First-principles data

At the MACE-MPA-0 (machine-learned potential) level, ScGa in Pnma shows a formation energy from the elements of -0.61 eV/atom.
According to LAK, Cd1 Pb4 Te5 in I4/mmm has a calculated direct band gap of 1.238 eV.
According to revTPSS, Ca2RhPt3 in R-3m has a DOS within ~0.2 eV of EF of 0.419 states/eV per atom.
At the SevenNet-0 (machine-learned potential) level, C1 Co2 Li1 Rh1 in P4/mmm shows a B0 of 151 GPa.